When rhombohedral KMg4Sb3 (space group R-3m, no. 166) is calculated with MS2, the calculated band gap is 0.83 eV.

When tetragonal Al3Cu4 (space group I4/mmm, no. 139) (constrained to the Ti3Cu4 lattice) is calculated with MS-B86bl, the density of electronic states g(E) within roughly 0.2 eV on either side of the Fermi level is 0.187 states/eV per atom.

When trigonal LuN2Y (space group P-3m1, no. 164) is calculated with MS2 (remark: doubtful: it includes the strain energy of another functional's geometry), the E_f is -1.84 eV atom⁻¹.

When triclinic C6H23N3NiO7Se (space group P-1, no. 2) is calculated with r2SCAN+rVV10, the maximum site-projected spin moment is 1.641 Bohr magnetons.

We ran r2SCAN+rVV10 on orthorhombic BeMg5NiSe8 (space group Immm, no. 71) (remark: doubtful: the gap is so narrow that the bands may be crossed or inverted) and found that its calculated smallest direct gap is 0.431 eV.

We ran PBEsol on monoclinic Ag2Cs3KP2 (space group Pm, no. 6) (remark: without LO-TO splitting) and found that its highest phonon wavenumber at q = 0 (without LO–TO splitting) is 293 1/cm.

When rhombohedral AlBMnO6Sn (space group R3, no. 146) is calculated with r2SCAN, the maximum site-projected spin moment is 4.494 Bohr magnetons.

When rhombohedral CoFe5Ni (space group R3m, no. 160) is calculated with r2SCAN, the magnetic moment per atom is 2.36 μ_B/atom.